Computed values

* a-SiO$_2$ with a surface OH coverage of 4.1 per nm², reaction O-[C3H9Si]* + Zr(NMe2)4 → O-Zr(NMe2)3* + [C3H9Si]NMe2 (Zr(NMe2)4 = tetrakis(dimethylamido)zirconium) at a full inhibitor layer of (dimethylamino)trimethylsilane (bound by SiMe3(NMe2) + H* → SiC3H9* + C2H7N; 2.8 per nm²), less one molecule per cell,, supercell area of 1.45 nm²: r²SCAN+rVV10 (remark: not checked against measurements; one patch of a glass that a learned potential made; the slab has a lower form) transition-state energy (relative to the separated reactants) 1.39 eV, activation barrier (from the adsorbed state) 2.16 eV, reaction energy (from the separated reactants to the adsorbed products) 0.04 eV, reaction energy (from the separated reactants to the separated products) -0.56 eV
* bare Ru(0001), reaction Ta(NMe2)5 → Ta(NMe2)4* + NMe2* (Ta(NMe2)5 = pentakis(dimethylamido)tantalum) at a full inhibitor layer of butanethiol (bound by BuSH → C4H9S* + ½ H2; 5.7 per nm²), less one molecule per cell,, 1.57 nm² cell: optB88-vdW//r²SCAN+rVV10 (remark: not checked against measurements; from a constrained structure, not a true saddle) transition-state energy (relative to the separated reactants) 5.36 eV, activation barrier (from the adsorbed state) 6.33 eV, shift of the transition-state energy by the inhibitor (inhibited less uninhibited surface, each at its best site) 6.91 eV
* a-Al$_2$O$_3$ with a surface OH coverage of 7.2 per nm², reaction O-H* + Mo(NtBu)2(NMe2)2 → O-Mo(NtBu)2(NMe2)* + HNMe2 (Mo(NtBu)2(NMe2)2 = bis(tert-butylimido)bis(dimethylamido)molybdenum) at a full inhibitor layer of acetylacetone (enol) (bound by Hacac + OH* → C5H7O2* + H2O; 3.6 per nm²), less one molecule per cell,, supercell area of 1.11 nm²: HSE06-D3(BJ)//r²SCAN+rVV10 (remark: not checked against measurements; a lower path may exist; one patch of a glass that a learned potential made; the slab has a lower form) transition-state energy (relative to the separated reactants) 1.04 eV, shift of the transition-state energy by the inhibitor (inhibited less uninhibited surface, each at its best site) 2.24 eV
* clean (110) surface of tungsten, reaction HfCp(NMe2)3 → Hf(C5H5)(NMe2)2* + NMe2* (HfCp(NMe2)3 = (cyclopentadienyl)tris(dimethylamido)hafnium) at a full inhibitor layer of ethanol (bound by EtOH → C2H5O* + ½ H2; 6.7 per nm²), supercell area of 1.48 nm²: optB88-vdW//r²SCAN+rVV10 (remark: not checked against measurements; from a constrained structure, not a true saddle; the inhibitors move aside, over an unknown barrier) transition-state energy (relative to the separated reactants) 4.47 eV, activation barrier (from the adsorbed state) 5.44 eV, shift of the transition-state energy by the inhibitor (inhibited less uninhibited surface, each at its best site) 6.71 eV
* amorphous Si$_3$N$_4$ surface with 4.3 NH$_2$ nm⁻² and 4.3 NH nm⁻², reaction N-H* + WF6 → N-WF5* + HF at a full inhibitor layer of acetic acid (bound by AcOH + NH2* → C2H3O2* + NH3; 4.3 per nm²), less one molecule per cell,, supercell area of 1.16 nm²: r²SCAN+rVV10 (remark: not checked against measurements; its edge-sharing tetrahedra may be unusually reactive; one patch of a glass that a learned potential made; the slab has a lower form) transition-state energy (relative to the separated reactants) 0.40 eV, activation barrier (from the adsorbed state) 1.24 eV, shift of the transition-state energy by the inhibitor (inhibited less uninhibited surface, each at its best site) 0.84 eV, reaction energy (from the separated reactants to the adsorbed products) -0.88 eV, reaction energy (from the separated reactants to the separated products) -0.17 eV